Calculations on Sc3Ni4As4 (scandium nickel arsenide) [Immm] with r2SCAN yield a colour CIELAB (L*) of 74, a colour CIELAB (a*) of 2, a colour CIELAB (b*) of 2 and a colour CIELAB (C*) of 3.

With r2SCAN+rVV10, we obtain for ThTe3 (thorium telluride) [P2_1/m] an electron mass (at 3° from a) of 0.12 m_e, an electron mass (at 3° from the normal to the ab plane) of 2.7 m_e and an electron mass (along b) of 7.5 m_e.

Calculations on Y7Cu2Te2 (yttrium copper telluride) [Imm2] with r2SCAN yield a net magnetic moment of 0.0 μB/atom.

Calculations on Y2Ga3Ge (yttrium gallium germanide) [Pmm2] with r2SCAN yield a resistivity times mean free path along worst axis of 26.0 ×10⁻¹⁶ Ω m².

Calculations on BaPdGe2 [Cmcm] with r2SCAN yield a unscreened plasma energy of free electrons of 4.33 eV, a least unscreened plasma energy over polarisations of 2.42 eV, a lowest plasmon of 11.90 eV, a plasmonic quality −ε1/ε2 at 633 nm of 0.15, a sunlight absorbed by an opaque piece of 46 % and a daylight through a 10 nm film of 40 %.

With r2SCAN, we obtain for Cu3Sb (copper antimonide) [Fm-3m] a plasma frequency of 4.79 eV, a rms Fermi velocity of 7.14 ×10⁵ m/s and a resistivity times mean free path of 16.7 ×10⁻¹⁶ Ω m².

With r2SCAN, we obtain for the Ca-La-Zn compound CaLaZn10 [Pmmm] (remark: metallic, and in good metals electrons carry most of the heat) a bulk over shear modulus of 1.67, a longitudinal sound speed of 4.57 km/s, a transverse sound speed of 2.64 km/s, a mean sound speed of 2.93 km/s, a Debye temperature of 336 K and a minimum lattice thermal conductivity of 0.81 W/(m K).

Calculations on Rb2TaNiSe4 [Fddd] with r2SCAN+rVV10 yield a band centre from the valence band top (filled shells, Se 4p) of -2.91 eV.

Calculations on Na3Ba3Sb2As [P-62m] with r2SCAN+rVV10 yield a hole mass (in the ab plane) of 0.99 m_e and a hole mass (along c) of 0.16 m_e.

Calculations on the Ti-Co-Zn compound Ti5Co6Zn [Immm] with r2SCAN yield a states at the Fermi level per eV per atom of its element (Ti 3d) of 0.43, a states at the Fermi level per eV per atom of its element (Co 3d) of 0.14 and a states at the Fermi level per eV per atom of its element (Zn 3d) of 0.006.

Calculations on UCoGa [P-62m] with r2SCAN yield a volume of 17 Å³/atom.

Calculations on Mg2MnAu9 [P4/mmm] with r2SCAN yield a nearest neighbours (Au–Au) of 2.89 Å, a nearest neighbours (Mn–Au) of 2.89 Å and a nearest neighbours (Mg–Au) of 2.90 Å.

With r2SCAN, we obtain for the Ti-Ta-Nb compound Ti2Ta2Nb3 [C2/m] an elastic constant (C46) of -14.0 GPa.

With r2SCAN, we obtain for La6Ti3S14 (lanthanum titanium sulfide) [P3] an electron mass (in the ab plane) of 11 m_e and an electron mass (along c) of 7.1 m_e.

With r2SCAN, we obtain for the Y-Ru compound Y3Ru [Cmcm] an interband ε2 (0.5 eV) of 57, an interband ε2 (0.75 eV) of 41, an interband ε2 (1 eV) of 40, an interband ε2 (1.25 eV) of 26, an interband ε2 (1.5 eV) of 22 and an interband ε2 (2 eV) of 19.

With r2SCAN, we obtain for the Ti-Zn-Bi compound Ti6ZnBi2 [P-62m] a states at the Fermi level of 0.61 per eV per atom.